Crystal  Space group  Case  Method  Result
TaRu3  P63/mmc, hexagonal  -  GGA-PBEsol  density of states within about 0.2 eV of the Fermi energy 1.248 states/eV per atom
NiCu3Al2  Cmmm  -  r²SCAN  minimum optical phonon frequency ω_min at the Γ point (imaginary modes negative) 142.6 cm^-1
LiIrTe2  P-3m1  +4.5% shear strain between [11-20] and [1-100]  LDA  minimum optical phonon frequency ω_min at the Γ point (imaginary modes negative) 145.2 cm^-1
Cu3AsTe2Se2  C2, monoclinic  +2% uniaxial strain along [001]  r²SCAN  lattice constant a 12.75 Å; cell parameter along the b axis 5.735 Å; unit cell dimension c 5.894 Å; D_calc 5.877 g/cm3; avg. NN distance rNN 2.440 Å; shortest As–neighbor distance in the first coordination shell 2.501 Å